Simulation summary

Q: What does r²SCAN+rVV10 give for In(Mo) in 2H-MoS2 [P6_3/mmc, No. 194] (remark: this charge state isn't settled)?
A: The nearest-neighbour In–S distance, charge state -1 is 2.55 angstrom and the displacement of In from the lattice site in charge state -1 is 0.04 angstrom.

Task: estimate the r²SCAN+rVV10 result for In(Hf) in 1T-HfS2 [P-3m1, No. 164] (remark: this charge state isn't settled).
Answer: nearest-neighbour In–S distance, charge state 0 2.55 angstrom and displacement of In from the lattice site in charge state 0 0.16 angstrom